{"compound": "monoclinic I1 La1 Po1", "space_group": "P2_1/c, No. 14", "method": "DFT (r2SCAN)", "density ρ [g/cm3]": 6.21, "ΔE vs. competing phases [meV per atom]": 26, "atomization energy per atom [eV/atom]": 4.09}
{"compound": "MgCo2Ge2", "space_group": "I4/mmm", "method": "DFT (r2SCAN)", "density ρ [g/cm3]": 6.49, "ΔE vs. competing phases [meV per atom]": 84, "atomization energy per atom [eV/atom]": 3.87, "electronic DOS g(EF) [per eV per atom]": 0.38}
{"compound": "monoclinic Cl1 F1 Te1 Th1", "space_group": "P2_1/m, No. 11", "method": "r²SCAN+D4", "density ρ [g/cm3]": 7.08}
{"compound": "TlYO3", "space_group": "R-3", "method": "DFT (r2SCAN)", "density ρ [g/cm3]": 7.81, "ΔE vs. competing phases [meV per atom]": 52, "atomization energy per atom [eV/atom]": 5.20}
{"compound": "orthorhombic La1 Pb1 Sb1 Th1", "space_group": "Pmm2, No. 25", "method": "DFT (r2SCAN)", "density ρ [g/cm3]": 8.41, "ΔE vs. competing phases [meV per atom]": 12, "atomization energy per atom [eV/atom]": 4.81, "electronic DOS g(EF) [per eV per atom]": 0.22}
{"compound": "tetragonal Co1 Cu1 Ga1", "space_group": "P4mm, No. 99", "method": "DFT (r2SCAN)", "density ρ [g/cm3]": 9.05, "ΔE vs. competing phases [meV per atom]": 53, "atomization energy per atom [eV/atom]": 3.90, "electronic DOS g(EF) [per eV per atom]": 0.29}
{"compound": "D022 VNi3", "method": "DFT (r2SCAN)", "density ρ [g/cm3]": 8.68, "ΔE vs. competing phases [meV per atom]": -47, "atomization energy per atom [eV/atom]": 4.88, "electronic DOS g(EF) [per eV per atom]": 0.55}
{"compound": "tetragonal As3 Cs1 Na1 Ru3", "space_group": "P4mm, No. 99", "method": "DFT (PBEsol)", "density ρ [g/cm3]": 6.37, "electronic DOS g(EF) [per eV per atom]": 0.35}
{"compound": "α-MgCl2", "measured": "density 2.316 g/cm³ (293 K), cohesive energy 3.5686 eV per atom (single crystal, atomization enthalpy at 298.15 K)", "method": "r²SCAN+rVV10", "density ρ [g/cm3]": 2.18, "ΔE vs. competing phases [meV per atom]": 16, "atomization energy per atom [eV/atom]": 3.69}
{"compound": "tetragonal As1 La1 Se1", "space_group": "P4/nmm, No. 129", "method": "r²SCAN+rVV10", "density ρ [g/cm3]": 6.44, "ΔE vs. competing phases [meV per atom]": 51, "atomization energy per atom [eV/atom]": 5.09, "electronic DOS g(EF) [per eV per atom]": 0.13}
{"compound": "orthorhombic Cu4 Se3 Tl1", "space_group": "Pnnm, No. 58", "method": "DFT (r2SCAN)", "density ρ [g/cm3]": 7.37, "ΔE vs. competing phases [meV per atom]": 21, "atomization energy per atom [eV/atom]": 3.39, "electronic DOS g(EF) [per eV per atom]": 0.46}
{"compound": "tetragonal Cu2 In1 Tm2", "space_group": "P4/mbm, No. 127", "method": "DFT (r2SCAN)", "density ρ [g/cm3]": 9.60, "ΔE vs. competing phases [meV per atom]": -40, "electronic DOS g(EF) [per eV per atom]": 0.71}
{"compound": "tetragonal Cu2 Sb1", "space_group": "P4/nmm, No. 129", "measured": "density 8.339 g/cm³", "method": "DFT (PBE)", "density ρ [g/cm3]": 8.27, "ΔE vs. competing phases [meV per atom]": 22, "atomization energy per atom [eV/atom]": 3.22, "electronic DOS g(EF) [per eV per atom]": 0.31}
{"compound": "cubic Sn1 Th3", "space_group": "Pm-3m, No. 221", "method": "DFT (PBE)", "density ρ [g/cm3]": 11.22, "ΔE vs. competing phases [meV per atom]": 26, "atomization energy per atom [eV/atom]": 5.81, "electronic DOS g(EF) [per eV per atom]": 1.37}
{"compound": "monoclinic Hg1 O7 S1 Se1", "space_group": "P2_1, No. 4", "method": "DFT (r2SCAN)", "density ρ [g/cm3]": 4.34, "ΔE vs. competing phases [meV per atom]": 62, "atomization energy per atom [eV/atom]": 3.42}
{"compound": "tetragonal Ni1 Pt2 Zn1", "space_group": "P4/mmm, No. 123", "method": "DFT (r2SCAN)", "density ρ [g/cm3]": 15.67, "ΔE vs. competing phases [meV per atom]": 18, "atomization energy per atom [eV/atom]": 4.74, "electronic DOS g(EF) [per eV per atom]": 0.54}
{"compound": "KLaTiO4", "space_group": "P4/nmm", "method": "DFT (r2SCAN)", "density ρ [g/cm3]": 4.85, "ΔE vs. competing phases [meV per atom]": -23, "atomization energy per atom [eV/atom]": 6.24}
{"compound": "monoclinic Hf1 S3 Tl2", "space_group": "P2_1/m, No. 11", "method": "r²SCAN+rVV10", "density ρ [g/cm3]": 7.54, "ΔE vs. competing phases [meV per atom]": -13, "atomization energy per atom [eV/atom]": 4.61}
{"compound": "TlPb2O2Cl3", "space_group": "C2/m", "method": "optB86b-vdW", "density ρ [g/cm3]": 6.90, "ΔE vs. competing phases [meV per atom]": 22}
{"compound": "Mg2NbN3", "space_group": "Immm", "method": "DFT (r2SCAN)", "density ρ [g/cm3]": 4.93, "ΔE vs. competing phases [meV per atom]": 44, "atomization energy per atom [eV/atom]": 5.23}
{"compound": "ThIF3", "space_group": "Pnma", "method": "r²SCAN+rVV10", "density ρ [g/cm3]": 7.44, "ΔE vs. competing phases [meV per atom]": 20, "atomization energy per atom [eV/atom]": 5.76}
{"compound": "tetragonal Ca1 Se2 Zn1", "space_group": "P-4m2, No. 115", "method": "r²SCAN+rVV10", "density ρ [g/cm3]": 4.67, "atomization energy per atom [eV/atom]": 3.51}
{"compound": "monoclinic O6 Sr2 Ta1 Tm1", "space_group": "P2_1/c, No. 14", "method": "DFT (r2SCAN)", "density ρ [g/cm3]": 7.47, "ΔE vs. competing phases [meV per atom]": -57}
{"compound": "tetragonal F4 Pd1 Sr1", "space_group": "I4/mcm, No. 140", "measured": "density 5 g/cm³ (KBrF4 type, X-ray)", "method": "DFT (r2SCAN)", "density ρ [g/cm3]": 4.95, "ΔE vs. competing phases [meV per atom]": -7, "atomization energy per atom [eV/atom]": 4.41}
{"compound": "orthorhombic Ce1 Si1 Ti2", "space_group": "Cmcm, No. 63", "method": "DFT (r2SCAN)", "density ρ [g/cm3]": 5.24, "ΔE vs. competing phases [meV per atom]": 91, "atomization energy per atom [eV/atom]": 4.95, "electronic DOS g(EF) [per eV per atom]": 1.24}
{"compound": "Ca26PdS27", "space_group": "I4/mmm", "method": "DFT (r2SCAN)", "density ρ [g/cm3]": 2.70, "ΔE vs. competing phases [meV per atom]": 36, "atomization energy per atom [eV/atom]": 4.91}
{"compound": "orthorhombic Br1 N1 Zn2", "space_group": "Pna2_1, No. 33", "method": "r²SCAN+rVV10", "density ρ [g/cm3]": 5.29, "ΔE vs. competing phases [meV per atom]": -101, "atomization energy per atom [eV/atom]": 2.93}
{"compound": "antiperovskite Ba3SnO", "space_group": "Pm-3m, No. 221", "method": "r²SCAN+rVV10", "density ρ [g/cm3]": 5.65, "ΔE vs. competing phases [meV per atom]": -69, "atomization energy per atom [eV/atom]": 4.27, "electronic DOS g(EF) [per eV per atom]": 0.02}
{"compound": "orthorhombic Ca1 F8 Nd8 S9", "space_group": "Amm2, No. 38", "method": "DFT (r2SCAN)", "density ρ [g/cm3]": 5.55, "ΔE vs. competing phases [meV per atom]": 44}
{"compound": "tetragonal B5 C1 Na1", "space_group": "P4mm, No. 99", "method": "DFT (r2SCAN)", "density ρ [g/cm3]": 2.21, "ΔE vs. competing phases [meV per atom]": 10, "atomization energy per atom [eV/atom]": 5.85}
{"compound": "tetragonal Al1 Ba1 P2 Rh3", "space_group": "P4/nmm, No. 129", "method": "DFT (r2SCAN)", "density ρ [g/cm3]": 7.03, "ΔE vs. competing phases [meV per atom]": 39, "atomization energy per atom [eV/atom]": 5.18, "electronic DOS g(EF) [per eV per atom]": 0.52}
{"compound": "orthorhombic Ga2 La1 Pd1", "space_group": "Cmcm, No. 63", "system": "no spin", "method": "DFT (r2SCAN)", "density ρ [g/cm3]": 7.74, "atomization energy per atom [eV/atom]": 4.22, "electronic DOS g(EF) [per eV per atom]": 0.466}